Calculated properties

formula; case; theory; remark; work function [eV]
NbO4Ti; (100)-oriented film, ~13 Å thick ({110} of the parent tetragonal lattice), outermost O replaced by S; HSEsol; doubtful: this k-mesh is coarse for a metal; 5.53